We ran transition-state theory on r²SCAN+rVV10 on the reaction Mo(CO)2(NO)* + H2 → Mo(CO)(NO)(H2)* + CO on TiN(111), with a full layer of O in the places of the next N, and H on one O in three, carrying the product of O-H* + Mo(MeCp)(CO)2(NO) → O-Mo(CO)2(NO)* + MeCpH (0.93 nm² cell, gas at 10 Pa) (remark: not checked against measurements; a higher saddle may lie on the way) and found that its Arrhenius activation energy of the surface reaction starting from the adsorbed state at 250 °C is 1.53 eV, its log10(A / s⁻¹) for the reaction from the adsorbed state at 250 °C is 10.7, its log10 k_fwd (k_fwd in s⁻¹, adsorbed reactant) at 250 °C is -4.0, its log10 kr (reverse reaction, kr in s⁻¹) at 250 °C is 6.6 and its log10 of the reactive uptake coefficient at 250 °C is -16.8.

When the reaction Ru(EtCp)* + H2 → RuH(EtCp)* + H* (with that H on an atom that held the fragment) on methylated amorphous SiO2 (a model of SiOCH), with 2.8 Si-CH3 and 1.4 OH per nm², carrying the product of O-H* + Ru(EtCp)(NC4H4) → O-Ru(EtCp)* + pyrrole (1.45 nm² cell, gas at 10 Pa) is calculated with transition-state theory on ωB97M-V//r²SCAN+rVV10 (remark: not checked against measurements; one patch of a glass that a learned potential made; the reference surface relaxed to a lower form; the slab may have a lower form), the Arrhenius activation energy of the surface reaction starting from the adsorbed state at 250 °C is 1.06 eV, the log10 k_fwd (k_fwd in s⁻¹, adsorbed reactant) at 250 °C is 2.8, the log10 kr (reverse reaction, kr in s⁻¹) at 250 °C is 12.0 and the log10(r_fwd / s⁻¹) per site at 250 °C, reverse reaction neglected is -2.5.